Calculated properties

| compound | symmetry | functional | remark | static dielectric constant (at 0 K) |
|---|---|---|---|---|
| PbHfO3 | R3c | r2SCAN+rVV10 with PBEsol's Born charges and ε∞ | not checked against measurements; the cell is polar, so this may be a frozen ferroelectric's response | 84.2 |
| Ba3Zr2O7 | #139 | r2SCAN+rVV10 with PBEsol's Born charges and ε∞ | functionals give different space groups | 36.1 |
| Ca3Hf2O7 | #36 | r2SCAN+rVV10 with PBEsol's Born charges and ε∞ | not checked against measurements | 20.0 |
| perovskite potassium tantalate | - | DFT-LDA | the same calculation in r2SCAN+rVV10 missed its lab check; the soft mode is very sensitive to the pseudopotentials | 161.0 |
| rhombohedral perovskite potassium niobate | - | DFT-LDA | the same calculation in r2SCAN+rVV10 missed its lab check; the cell is polar, so this may be a frozen ferroelectric's response; one mode may be slightly unstable | 78.5 |
| cassiterite (tin dioxide) | - | DFT-LDA | the same calculation in r2SCAN+rVV10 missed its lab check | 12.0 |
| dysprosium aluminate | #62 | GGA-PBEsol | - | 16.7 |
| orthorhombic calcium zirconate | - | GGA-PBEsol | - | 40.0 |
| Ca2ZrO4 | #61 | DFT-LDA | - | 20.1 |
| rhombohedral BiAlO3 | - | DFT-LDA | not checked against measurements; the cell is polar, so this may be a frozen ferroelectric's response | 54.6 |
| orthorhombic strontium zirconate | #62 | r2SCAN+rVV10 with PBEsol's Born charges and ε∞ | - | 34.4 |
| orthorhombic NaTaO3 | Pnma | GGA-PBEsol | the same calculation in r2SCAN+rVV10 missed its lab check; the soft mode is very sensitive to the pseudopotentials | 170.0 |
| perovskite cadmium metastannate | - | r2SCAN+rVV10 with PBEsol's Born charges and ε∞ | - | 24.9 |
| Ruddlesden-Popper Sr2TiO4 | I4/mmm | GGA-PBEsol | the same calculation in r2SCAN+rVV10 missed its lab check | 65.0 |
| Ca4Ti3O10 | #14 | r2SCAN+rVV10 with PBEsol's Born charges and ε∞ | this method missed its lab check; the Ruddlesden-Popper cell can't hold tilts that may lower it | 122.0 |